Simulation summary

[r²SCAN+rVV10, with faces that a learned potential relaxed and DFT didn't] Sn2NaAs2 (space group R-3m, rhombohedral), face: (0 0 1): formation energy of a 5 nm nanoparticle from MLIP-relaxed slabs (no DFT relaxation) = -0.200 eV per atom
[r²SCAN, with faces that a learned potential relaxed and DFT didn't] Pd6S (space group P-3m1, trigonal): formation energy of a 5 nm nanoparticle from MLIP-relaxed slabs (no DFT relaxation) = 0.113 eV per atom